Computed values

1. orthorhombic LaScNi2Si4 (#38): r2SCAN electrons per atom (filled shells, La 5d) 2.5, band centre from the Fermi level (filled shells, La 5d) -3.00 eV, electrons per atom (filled shells, La 4f) 0.2, band centre from the Fermi level (filled shells, La 4f) -2.00 eV, electrons per atom (filled shells, Sc 3d) 1.9, band centre from the Fermi level (filled shells, Sc 3d) -2.11 eV
2. Pt13Zn3 (Amm2): r2SCAN electrons per atom (filled shells, Pt 5d) 9.0, band centre from the Fermi level (filled shells, Pt 5d) -3.31 eV, electrons per atom (filled shells, Zn 3d) 10, band centre from the Fermi level (filled shells, Zn 3d) -7.19 eV
3. triclinic C20H13Cl2N3 (#2): r²SCAN+rVV10 electrons per atom (filled shells, Cl 3p) 5.1, band centre from the valence band top (filled shells, Cl 3p) -3.39 eV
4. rhombohedral Ba3Mg2Al7 (#166): r2SCAN electrons per atom (filled shells, Ba 5p) 5.9, band centre from the Fermi level (filled shells, Ba 5p) -13.60 eV, electrons per atom (filled shells, Al 3p) 2.6, band centre from the Fermi level (filled shells, Al 3p) -2.37 eV
5. monoclinic Pd5Se2 (#15): r2SCAN electrons per atom (filled shells, Pd 4d) 9.3, band centre from the Fermi level (filled shells, Pd 4d) -2.56 eV, electrons per atom (filled shells, Se 4p) 4.2, band centre from the Fermi level (filled shells, Se 4p) -5.15 eV
6. CsK(BH4)2 (R-3m): r2SCAN electrons per atom (filled shells, Cs 5p) 6.0, band centre from the valence band top (filled shells, Cs 5p) -5.57 eV, electrons per atom (filled shells, K 3p) 6.0, band centre from the valence band top (filled shells, K 3p) -10.80 eV, electrons per atom (filled shells, B 2p) 2.8, band centre from the valence band top (filled shells, B 2p) -0.47 eV
7. monoclinic NiFe2(PO4)2 (#4): r²SCAN+U electrons per atom (filled shells, O 2p) 5.1, band centre from the valence band top (filled shells, O 2p) -4.76 eV
8. orthorhombic Sc3Co (#62): r2SCAN electrons per atom (filled shells, Sc 3d) 1.9, band centre from the Fermi level (filled shells, Sc 3d) -1.33 eV, electrons per atom (filled shells, Co 3d) 8.0, band centre from the Fermi level (filled shells, Co 3d) -1.80 eV
9. Sr2GeSi (P21/m): r2SCAN electrons per atom (filled shells, Ge 4s) 1.6, band centre from the Fermi level (filled shells, Ge 4s) -8.64 eV, electrons per atom (filled shells, Ge 4p) 3.6, band centre from the Fermi level (filled shells, Ge 4p) -2.53 eV, electrons per atom (filled shells, Si 3p) 3.5, band centre from the Fermi level (filled shells, Si 3p) -2.42 eV
10. monoclinic H2TeO4 (#14): r²SCAN+rVV10 electrons per atom (filled shells, O 2p) 5.0, band centre from the valence band top (filled shells, O 2p) -2.69 eV
11. CaIr2P (I41/amd): r2SCAN electrons per atom (filled shells, Ir 5d) 8.1, band centre from the Fermi level (filled shells, Ir 5d) -3.13 eV, electrons per atom (filled shells, P 3p) 3.6, band centre from the Fermi level (filled shells, P 3p) -5.61 eV
12. triclinic C9H15N3O (#2): r²SCAN+rVV10 electrons per atom (filled shells, C 2p) 2.8, band centre from the valence band top (filled shells, C 2p) -5.30 eV, electrons per atom (filled shells, H 1s) 0.7, band centre from the valence band top (filled shells, H 1s) -5.48 eV, electrons per atom (filled shells, O 2p) 4.7, band centre from the valence band top (filled shells, O 2p) -2.89 eV
13. Ba2Mg3Ag (R-3m): r2SCAN electrons per atom (filled shells, Ba 5p) 6.0, band centre from the Fermi level (filled shells, Ba 5p) -14.20 eV, electrons per atom (filled shells, Ag 4d) 9.9, band centre from the Fermi level (filled shells, Ag 4d) -4.64 eV
14. monoclinic Zr2CoP (#11): r2SCAN electrons per atom (filled shells, Zr 4d) 3.1, band centre from the Fermi level (filled shells, Zr 4d) -2.10 eV, electrons per atom (filled shells, Co 3d) 7.9, band centre from the Fermi level (filled shells, Co 3d) -1.91 eV, electrons per atom (filled shells, P 3p) 3.8, band centre from the Fermi level (filled shells, P 3p) -4.23 eV
15. BaCa2Ag2 (Cmc21): r2SCAN electrons per atom (filled shells, Ba 5p) 6.0, band centre from the Fermi level (filled shells, Ba 5p) -14.45 eV, electrons per atom (filled shells, Ag 4d) 9.9, band centre from the Fermi level (filled shells, Ag 4d) -5.02 eV
16. hexagonal RbMo3S3 (#176): r2SCAN electrons per atom (filled shells, Rb 4p) 6.0, band centre from the Fermi level (filled shells, Rb 4p) -12.30 eV, electrons per atom (filled shells, Mo 4d) 5.1, band centre from the Fermi level (filled shells, Mo 4d) -3.40 eV, electrons per atom (filled shells, S 3p) 4.7, band centre from the Fermi level (filled shells, S 3p) -4.46 eV
17. LaYMo2C3 (Cm): r2SCAN electrons per atom (filled shells, C 2p) 3.2, band centre from the Fermi level (filled shells, C 2p) -3.57 eV
18. SrCu3Hf4O12 (Im-3): r²SCAN+U electrons per atom (filled shells, Cu 3d) 9.2, band centre from the valence band top (filled shells, Cu 3d) -3.31 eV, electrons per atom (filled shells, Hf 5d) 1.7, band centre from the valence band top (filled shells, Hf 5d) -3.40 eV, electrons per atom (filled shells, O 2p) 5.0, band centre from the valence band top (filled shells, O 2p) -2.43 eV
19. Sc3Sb2S (P-3m1): r2SCAN electrons per atom (filled shells, S 3p) 4.8, band centre from the Fermi level (filled shells, S 3p) -5.32 eV
20. triclinic C13H9Cl2N5O2S (#2): r²SCAN+rVV10 electrons per atom (filled shells, N 2p) 3.4, band centre from the valence band top (filled shells, N 2p) -4.73 eV, electrons per atom (filled shells, S 3p) 1.6, band centre from the valence band top (filled shells, S 3p) -7.42 eV, electrons per atom (filled shells, Cl 3p) 5.0, band centre from the valence band top (filled shells, Cl 3p) -3.06 eV
21. orthorhombic Na4Au2BiP (#38): r2SCAN electrons per atom (filled shells, P 3p) 4.3, band centre from the valence band top (filled shells, P 3p) -2.18 eV
22. monoclinic Ba4LaPd3O12 (#12): r2SCAN electrons per atom (filled shells, Ba 5p) 5.9, band centre from the Fermi level (filled shells, Ba 5p) -11.09 eV, electrons per atom (filled shells, La 5d) 1.4, band centre from the Fermi level (filled shells, La 5d) -2.57 eV, electrons per atom (filled shells, La 4f) 0.3, band centre from the Fermi level (filled shells, La 4f) -1.45 eV
23. MoCoNi2 (I-4m2): r2SCAN electrons per atom (filled shells, Mo 4d) 5.4, band centre from the Fermi level (filled shells, Mo 4d) -3.31 eV, electrons per atom (filled shells, Co 3d) 7.8, band centre from the Fermi level (filled shells, Co 3d) -2.42 eV, electrons per atom (filled shells, Ni 3d) 8.8, band centre from the Fermi level (filled shells, Ni 3d) -2.29 eV
24. triclinic C19H17NS2 (#2): r²SCAN+rVV10 electrons per atom (filled shells, S 3p) 3.9, band centre from the valence band top (filled shells, S 3p) -2.67 eV
25. rhombohedral BaCo(AsO4)2 (#148): r²SCAN+U electrons per atom (filled shells, As 4p) 1.2, band centre from the valence band top (filled shells, As 4p) -4.54 eV, electrons per atom (filled shells, O 2p) 5.0, band centre from the valence band top (filled shells, O 2p) -2.37 eV
26. monoclinic La8AuIn2 (#12): r2SCAN electrons per atom (filled shells, La 5d) 2.3, band centre from the Fermi level (filled shells, La 5d) -1.26 eV, electrons per atom (filled shells, La 4f) 0.1, band centre from the Fermi level (filled shells, La 4f) -0.88 eV, electrons per atom (filled shells, Au 5d) 9.5, band centre from the Fermi level (filled shells, Au 5d) -5.12 eV
27. triclinic C14H32CaN10O16 (#2): r²SCAN+rVV10 electrons per atom (filled shells, C 2p) 2.3, band centre from the valence band top (filled shells, C 2p) -6.35 eV, electrons per atom (filled shells, O 2p) 4.9, band centre from the valence band top (filled shells, O 2p) -4.15 eV, electrons per atom (filled shells, N 2p) 3.4, band centre from the valence band top (filled shells, N 2p) -5.28 eV
28. tetragonal BaScPd2 (#123): r2SCAN electrons per atom (filled shells, Ba 5p) 5.9, band centre from the Fermi level (filled shells, Ba 5p) -14.06 eV, electrons per atom (filled shells, Sc 3d) 1.7, band centre from the Fermi level (filled shells, Sc 3d) -2.49 eV, electrons per atom (filled shells, Pd 4d) 9.5, band centre from the Fermi level (filled shells, Pd 4d) -3.19 eV
29. La6Bi2Sb3Te (C2/m): r²SCAN+rVV10 electrons per atom (filled shells, La 5d) 2.0, electrons per atom (filled shells, La 4f) 0.2, band centre from the Fermi level (filled shells, La 4f) -1.76 eV, electrons per atom (filled shells, Bi 6s) 1.6, band centre from the Fermi level (filled shells, Bi 6s) -10.61 eV, electrons per atom (filled shells, Bi 6p) 3.7
30. tetragonal RaGdB12 (#123): r2SCAN electrons per atom (filled shells, Gd 5d) 1.6, band centre from the Fermi level (filled shells, Gd 5d) -4.38 eV, electrons per atom (filled shells, Gd 4f) 7.1, band centre from the Fermi level (filled shells, Gd 4f) -6.39 eV, electrons per atom (filled shells, B 2p) 2.5, band centre from the Fermi level (filled shells, B 2p) -5.43 eV
31. C12H8Br2MnN4 (Pnnm): r²SCAN+rVV10 electrons per atom (filled shells, Mn 3d) 5.2, band centre from the valence band top (filled shells, Mn 3d) -2.22 eV, electrons per atom (filled shells, C 2p) 2.4, band centre from the valence band top (filled shells, C 2p) -5.84 eV, electrons per atom (filled shells, N 2p) 3.4, band centre from the valence band top (filled shells, N 2p) -4.63 eV
32. monoclinic BaW2O4(PO4)2 (#14): r2SCAN electrons per atom (filled shells, Ba 5p) 5.9, band centre from the valence band top (filled shells, Ba 5p) -9.72 eV, electrons per atom (filled shells, W 5d) 3.1, band centre from the valence band top (filled shells, W 5d) -3.67 eV, electrons per atom (filled shells, P 3p) 1.0, band centre from the valence band top (filled shells, P 3p) -5.14 eV